compound	space group	system	method	remark	result	experiment
Ru<sub>4</sub>MoHf<sub>5</sub>	No. 123	(101) surface, 9.5 Å film	HSE06 hybrid DFT	-	computed band gap 0.00 eV	-
Mg3V2O8	R-3m	S substituting for O (3-fold site), 1 in 32	PBEsol0	-	computed widest gap near the Fermi level 4.246 eV; computed gap between filled and empty levels 4.246 eV	undoped Mg3V2O8 (Cmce): optical gap 3.85 eV (fundamental absorption boundary, optical absorption)
La3NOS2	C2/m	Cl substituting for S (6-fold site), 1 in 8	DFT (PBEsol)	-	substitution energy 0.30 eV	-
K2AcBiSe4	P2/m	-	HISS	-	computed widest gap near the Fermi level 2.516 eV; computed gap between filled and empty levels 2.516 eV	-
IrMoSi	No. 62	As on the Si site, 1 in 8	DFT (PBEsol)	-	density of states within about 0.4 eV of the Fermi level 0.691 states/eV per atom	-
Cu<sub>5</sub>IrZr<sub>6</sub>	No. 65	-	PET-OMat-S (machine-learned potential)	-	shear modulus (Hill average) 30.21 GPa; Young's modulus (Hill average) 83.87 GPa; Poisson's ratio (Hill average) 0.388; longitudinal speed of sound in a polycrystal 4.448 km/s; transverse speed of sound in a polycrystal 1.903 km/s; elastic Debye temperature 246.5 K	-
Fe<sub>13</sub>Ge<sub>3</sub>	No. 221	-	DFT (PBEsol)	-	density of states within about 0.4 eV of the Fermi level 0.971 states/eV per atom; spin polarisation near the Fermi level -3.77 %; largest spin moment on one atom 2.431 μB	-
SnZrTe<sub>4</sub>	No. 10	-	DFT-LDA	doubtful	density of states within about 0.2 eV of the Fermi level 0.494 states/eV per atom	-
Mn<sub>6</sub>Ta<sub>5</sub>Hf	No. 65	-	PET-OMat-S (machine-learned potential)	-	bulk modulus 216 GPa	-
RuY<sub>3</sub>O<sub>6</sub>	No. 148	neutral Y-on-Ru antisite (site 1 of 2), 40-atom cell	DFT (PBEsol)	-	mean outward shift of the defect site's first shell of neighbours 0.060 Å; largest shift of a host atom 0.203 Å	-
W2MoN3	P-6m2	neutral Mo vacancy, 24-atom cell	DFT (PBEsol)	-	mean outward shift of the defect site's first shell of neighbours 0.015 Å; largest shift of a host atom 0.085 Å	-
VMgGe	No. 129	-	DFT (PBEsol)	-	lowest optical phonon at the zone centre (negative if imaginary) 128.3 cm⁻¹	-
Al<sub>5</sub>Ti<sub>2</sub>Zr	No. 12	neutral Al monovacancy (next to 6 Al, 4 Ti and 2 Zr), 32-atom cell	r2SCAN+SOC	-	density of states within about 0.4 eV of the Fermi level 0.522 states/eV per atom	-
WN	No. 186	In on the W site (site 2 of 2), 1 in 16	DFT (PBEsol)	-	substitution energy 3.46 eV	-
SnGeO<sub>3</sub>	No. 148	-	HSE06 hybrid DFT	-	onset of strong absorption (10 per μm) 3.985 eV; reflectance at 589 nm 12.46 %; refractive index at 589 nm 2.091; extinction coefficient at 589 nm 0.000; refractive index at 193 nm 1.874; extinction coefficient at 193 nm 0.829	-
CdPb<sub>5</sub>S<sub>6</sub>	No. 12	(010) surface, 18.5 Å film	r2SCAN+rVV10	-	surface energy 0.58 J/m2	-
Al<sub>5</sub>Ni	-	thin (110)-oriented layer, about 8 Å thick, with Cu for the outermost Al	MS-B86bl	-	density of states within about 0.2 eV of the Fermi level 0.417 states/eV per atom	-
AlZnZr<sub>2</sub>	No. 139	(100) surface, 8.6 Å film	DFT-LDA	doubtful: it includes the strain energy of another functional's geometry	surface energy 1.97 J/m2	-
Ga<sub>6</sub>RhIr<sub>2</sub>	No. 164	Cd on the Ga site (next to 4 Ir), 1 in 24	HSE06 hybrid DFT	-	density of states within about 0.4 eV of the Fermi level 0.354 states/eV per atom	-
NbHf<sub>2</sub>VC<sub>4</sub>	No. 12	-	HSEsol	-	density of states within about 0.2 eV of the Fermi level 0.307 states/eV per atom	-
Sr2Pd3ZnAl2Ga2	I212121	-	r2SCAN meta-GGA	-	density of states within about 0.4 eV of the Fermi level 0.501 states/eV per atom; energy of mixing from Sr2Pd3ZnGa4 and Sr2Pd3ZnAl4 in the P-4m2 structure 0.884 meV/atom	-
Al<sub>6</sub>Ni<sub>3</sub>Co<sub>2</sub>Ru	No. 10	(100) surface, 6.0 Å film	DFT (PBEsol)	-	magnetic moment 0.00 μB/atom	-
L11 CuPt	-	Pb on the Cu site, 1 in 16	r2SCAN+rVV10	-	density of states within about 0.4 eV of the Fermi level 0.470 states/eV per atom	-
BiPd<sub>4</sub>BaP<sub>2</sub>	No. 123	-	HSE06 hybrid DFT	-	density of states within about 0.4 eV of the Fermi level 0.468 states/eV per atom	-